TiSiAs (P4/nmm, #129)
functional: PBEsol
density: 5.44 g/cm³
energy above competing phases: -22 meV/atom
states at Fermi level: 0.37 per eV per atom

Ni₄Ga₃Sn₂ (001) surface (I4/mmm, #139), slab: large
functional: RPBE
adsorption energy of H by RPBE: 0.77 eV

Zr₄ON₃ (100) surface (Pm3̄m, #221)
functional: r²SCAN
surface energy: 1.5 J/m2

CdInAlGeP4 (I-4), Si on Al's site
functional: a hydrogen-like model (on r²SCAN's band mass)
remark: a hydrogen-like estimate
dopant donor level below the conduction-band bottom: 0.02 eV
defect's deepest level, from the nearer band edge: 0.02 eV

Cu₂S (21̄1̄2) surface (P3̄1c, #163)
functional: r²SCAN
remark: perhaps lowered by a distortion
surface energy: 0.1 J/m2

BiNiO₃ (R3, #146)
functional: r²SCAN+U
bulk modulus: 137 GPa

W₂Ru₄PdBeB₂ (P4/mbm, #127), without spin polarization
functional: r²SCAN
density: 12.67 g/cm³
cohesive energy: 6.36 eV/atom
states at Fermi level: 0.636 per eV per atom

KDyO₂ (R3̄m, #166)
functional: HSE06
remark: 4f levels left out
calculated band gap: 5.5 eV

ZnBe₂O₃ (Cmc2₁, #36)
functional: HSEsol
calculated least direct gap: 5.84 eV
density: 4.54 g/cm³
energy above competing phases: 21 meV/atom

WC-type NbN (P-6m2)
functional: PBEsol
net magnetic moment: 0.0 μB/atom

Ni11Ge3Se2 (I4/mmm)
functional: r²SCAN+rVV10
density: 8.42 g/cm³
cohesive energy: 4.78 eV/atom
states at Fermi level: 0.32 per eV per atom

Tl₂BiO(BO₃) (P1̄, #2)
functional: r²SCAN
volume: 19 Å³/atom

Na₂GaAlTe₄ (I4̄2m, #121)
functional: r²SCAN+rVV10
net magnetic moment: 0.0 μB/atom

BeAl4B2O10 (P21/c)
functional: r²SCAN
density: 3.72 g/cm³
energy above competing phases: 44 meV/atom
cohesive energy: 6.50 eV/atom

Zr3Pd3Sb4 (I-43d)
functional: r²SCAN
calculated band gap: 0.7 eV

Be₂PoTe (Pna2₁, #33)
functional: r²SCAN
density: 6.16 g/cm³
energy above competing phases: 8 meV/atom
cohesive energy: 3.30 eV/atom